Calculated properties

δ-titanium nitride, under uniaxial strain of -0.75% in the [111] direction
functional: MEAM (force field)
total energy per atom referenced to zero strain: 0.781 meV atom⁻¹
longitudinal stress in uniaxial tension (+) or compression (−): -3.496 GPa

zinc-blende ZnTe, (001) in-plane biaxial strain of +2.4%
functional: Stillinger-Weber (force field)
lowest zone-center optical phonon frequency (negative if imaginary): 271.8 cm^-1